Calculated properties

amorphous InGaZnO_x (In/Ga/Zn molar ratio 3/1/2), O atom (bonded to 3 In; to 4 In without the defect; 3.61 Å from the defect) at an O vacancy with one H 2.0 Å away (charge -1; as H on metal; the missing O was bonded to 3 In; the metals nearest to the vacant site are In at 1.7 Å, In at 1.7 Å, In at 2.2 Å, Ga at 3.6 Å and Ga at 3.6 Å)
functional: HSE06 on r2SCAN geometries
remark: such values missed their lab check; a learned potential made the glass; metals trap two of the electrons, and in HSE06 such forms are almost never as stable as charge +1
¹⁷O NMR quadrupolar coupling parameter C_Q: 3.38 MHz

pseudomorphic Re on bare cubic TaN(100)
functional: rev-vdW-DF2
remark: the same calculation in r2SCAN+rVV10 missed its lab check on wetting; depends on the slab's thickness, as the crystal is unstable; includes a change of the substrate itself; a soft, vacancy-free slab, unlike the real crystal
energy change per atom on transferring metal from its unstrained bulk to monolayer 2: -0.57 eV

W diffusion along the Σ19 (116)[1-10] symmetric tilt grain boundary in bcc Mo
functional: RPBE
remark: the same calculation in r2SCAN missed its lab check
segregation energy relative to the most stable site in bulk Mo (negative = favourable): 0.00 eV

fluorine incorporated in place of oxygen in an amorphous oxide of In, Ga and Zn in the atomic ratio 5:1:6, site average
functional: HISS + transition-state theory with r2SCAN prefactors
remark: a learned potential made the glass; not checked against measurements; a lower hop is often missed; one hop doesn't show how mobile it is
log10 of the lowest-barrier hop rate per second, charge +1, F moving to another site, at 100 °C: -11.6
log10 of the lowest-barrier hop rate per second, charge +1, F moving to another site, at 250 °C: -4.6
log10 of the lowest-barrier hop rate per second, charge +1, F moving to another site, at 400 °C: -0.8

the reaction CH3CO* → CH3* + CO* on Rh(100)
functional: RPBE//rev-vdW-DF2
remark: not checked against measurements
ΔE_rxn (species adsorbed separately): -0.30 eV

SiH3Cl* → SiH3* + Cl* over Si-terminated CoSi2(111) in the presence of 3.4 acetylacetonate (acac) per nm², 1.49 nm² cell, acac: acetylacetonate
functional: optB88-vdW//rev-vdW-DF2
remark: the same calculation in rev-vdW-DF2 missed its lab check on clean surfaces' barriers; the layer has a lower arrangement that the search missed; the surface itself rearranges; the layer rearranges into a higher form than its reference, and a lower one may exist; only an estimate, as no saddle converged
barrier height from the adsorbed reactant to the transition state: 0.62 eV
transition-state energy relative to the gas-phase reactant: 0.30 eV

thermally activated (plasma-free) ALD of Al3Sc on Al3Sc(111) exposing both Al and Sc, half-cycles in the order ScI3, Al(C2H5)3, doses: 10 Pa for 2 s then 100 Pa for 10 s, with 5 s purges
functional: a mean-field microkinetic model on RPBE//rev-vdW-DF2 (worse than guessing on published processes)
remark: this model missed its lab check; no growth of Al3Sc; that may be false, as this functional puts deposition too far uphill; not yet steady
net per-cycle Al growth at 300 °C: 0.0083 atoms/nm²

silicon (111) surface, fully fluorine-terminated with one F per top Si atom, after adsorbing 10.4 F per nm², 1.15 nm² slab cell
functional: RPBE//r2SCAN+rVV10
remark: a rebuilt layer, which a real surface needn't reach; r2SCAN+rVV10 missed its lab check on level shifts
vacuum level offset between the modified and unmodified surfaces (modified minus unmodified), referenced to the bulk-like region of the slab: -0.32 eV

a-SiO2 at a surface coverage of 4.1 OH/nm², reaction (O)2Sn(NMe2)2* + H2O → (O)2Sn(NMe2)(OH)* + HNMe2 (co-reactant's ligand exchange; following O-H* + Sn(NMe2)4 → O-Sn(NMe2)3* + HNMe2 and then O-H* + O-Sn(NMe2)3* → (O)2Sn(NMe2)2* + HNMe2; the grafted Sn is bonded to two O of the surface), A_cell = 1.45 nm²
functional: HSE06-D3(BJ)//r2SCAN+rVV10
remark: r2SCAN+rVV10 missed its lab check on barriers; one patch of a glass that a learned potential made
E(TS) − E(adsorbed reactants): 0.50 eV
energy of the transition state with respect to the infinitely separated reactants: -0.15 eV
reverse barrier from the adsorbed products: 1.28 eV
overall kinetic barrier (largest E_later − E_earlier over all pairs of states, counting desorption): 1.43 eV

amorphous InGaZnO4 with 6.9 OH per nm², band of the bend of OH bonded to two Zn (the lower in wavenumber of 2 such; one mode per cell) at the reacting site after the step O-H* + O-AlMe2* → (O)2AlMe* + CH4 (earlier: AlMe3 monomer binds at O-H and loses Me as CH4), 1.2 nm² cell
functional: rev-vdW-DF2
remark: not checked against measurements; one small patch, and a learned potential made the glass; the product may have lower forms
out-of-plane IR intensity per cell: 1.2 km/mol

SiH3 adsorbed on Si-terminated tetragonal WSi2(112) precovered with 18.5 W per nm², 1.24 nm² cell
functional: rev-vdW-DF2
remark: an adsorbed state may be short-lived; the layer is metastable
shortest Si–W bond length between adsorbate and surface: 2.44 Å
shortest H–W bond length between adsorbate and surface: 1.88 Å
r_max(Si–H), adsorbate-internal bonds: 1.72 Å

fluorine interstitial defect in a-Ga-Zn-O, Ga/Zn = 2/1, site average
functional: DFT-HSE06
remark: a learned potential made the glass; not checked against measurements; a lower hop is often missed; one hop doesn't show how mobile it is
minimum migration barrier for a single F hop in the -1 charge state: 0.72 eV

1st TS for Hf-O cleavage with HF2⁻(aq) as the etching species and the Hf(OH)3-OHf(OH)3 cluster standing in for HfO2, 3 further explicit waters, etchant at 1 mol/L, a path on which the metal first binds the new group; at this point: Hf-F forms and H transfer
functional: ωB97M-V/SMD//B3LYP-D4
Wiberg bond order between the central Hf and the leaving O: 0.43
intrinsic atomic orbital partial charge on the central hafnium atom: 1.78 e
leaving-oxygen IAO charge: -0.82 e
WBI of the forming Hf–F bond: 0.07

gaseous SiH2(PMe3), name: dihydrido(trimethylphosphine)silicon
functional: binary-encounter-Bethe (BEB) theory on G0W0 levels//ωB97X-D3(BJ)
remark: not checked against measurements
position of the maximum in the electron ionisation cross-section: 62 eV

Pt in Fm-3m, interstitial C at the 1/2⟨110⟩ 60° dislocation, b = 1/2⟨110⟩, line direction ⟨110⟩, slip plane (111), defect spacing of 8.3 Å along the line
functional: DFT-PBEsol
remark: the same calculation in r2SCAN missed its lab check in other metals
binding energy to the dislocation (positive = attractive): 1.15 eV

aqueous conversion of [ReO2(C6H6O7)(OH)(H2O)] (distorted octahedral, singlet, ligand bound by 1 alcohol O and 1 carboxyl O, protonated at carboxyl O ×2) to [ReO2(C6H6O7)(OH)] (octahedral, singlet, ligand bound by 1 alcohol O and 2 carboxyl O, protonated at carboxyl O ×2), balanced by liquid water; ligand, in any protonation state: citrate
functional: ωB97M-V/SMD//B3LYP-D4 with no outer waters
remark: not checked against measurements
standard ΔG at 25 °C: -13.3 kJ/mol